Ga2Ir2La(101) surface (space group I4/mmm, tetragonal), terminated by Ga over Ir by r²SCAN -> E_surf 1.6 J/m2
SnCu4Mn(110) surface (space group F-43m, cubic), terminated by 2 Cu over MnCu2Sn and, on the other side, terminated by MnCu2Sn over 2 Cu by r²SCAN -> mean E_surf 1.45 J/m2, half the trace of the mean surface stress tensor (tensile positive) 0.8 N/m
Ruddlesden-Popper barium orthostannate (space group I4/mmm, tetragonal), H interstitial (H_i) by r2SCAN with HSE06 band edges -> (+1/-1) level relative to the valence band maximum 3.43 eV, (+1/-1) level's depth below the conduction band minimum 0.94 eV
hexagonal WC (space group P-6m2), dilute Ni solute by r²SCAN (remark: it replaces W) -> enthalpy of solution at saturation 3.17 eV, solute-induced volume change -2.3 Å³ per solute atom
ferroelectric LiTaO3 (space group R3c), interstitial As by HSE -> (+5/+3) level relative to the valence band maximum 2.69 eV, (+5/+3) level's depth below the conduction band minimum 2.71 eV, (+3/-1) level relative to the valence band maximum 4.32 eV, (+3/-1) level's depth below the conduction band minimum 1.09 eV, (-1/-3) level relative to the valence band maximum 4.50 eV, (-1/-3) level's depth below the conduction band minimum 0.91 eV
K4CdCl6 (potassium hexachlorocadmate) (space group R-3c, rhombohedral), (10-11) surface plane, terminated by Cl over half a layer of K and K, from the bulk band edges by HSE -> electron affinity 1.3 eV
Bi2SrO6 (space group P-31m, trigonal), O interstitial (O_i) by r2SCAN with HSE06 band edges -> (+3/+2) level relative to the valence band maximum 0.72 eV, (+3/+2) level's depth below the conduction band minimum 2.05 eV, (+2/+1) level relative to the valence band maximum 0.98 eV, (+2/+1) level's depth below the conduction band minimum 1.79 eV, (+1/0) level relative to the valence band maximum 1.80 eV, (+1/0) level's depth below the conduction band minimum 0.97 eV
Cu2CdSnTe4 (space group I-42m), F on Te's site, in the growth that favours it most by r2SCAN+rVV10 with HSE06 band edges -> formation energy with the Fermi level at midgap 1.68 eV
MnC2O4·2H2O(20-1) surface (space group C2/c, monoclinic), terminated by 2 H over O and MnC2O4 by r2SCAN+U+rVV10 -> E_surf 0.4 J/m2
β-germanium diselenide (space group P21/c, monoclinic), Ge on the Se site (GeSe), Wyckoff position 4e (0.17, 0.02, 0.19), at the chemical potential limit most favorable to the defect by r2SCAN+rVV10 with HSE06 band edges -> formation energy with the Fermi level at midgap 1.37 eV
Ni3Mo2O11Se(100) surface (space group P-1, triclinic), terminated by O over Ni, O, O and MoO, from the bulk band edges by r2SCAN+U -> valence band maximum below the vacuum level 6.7 eV
BiTeI (bismuth telluroiodide) (space group P21/m, monoclinic), Bi interstitial (Bi_i), in equilibrium with the competing phases the host would decompose into by r2SCAN+rVV10 with HSE06 band edges (remark: further charges may be stable; From another starting structure this defect rearranged the whole cell, so a lower form exists, its energies are upper limits, and its levels may be wrong) -> formation energy with the Fermi level at midgap 1.21 eV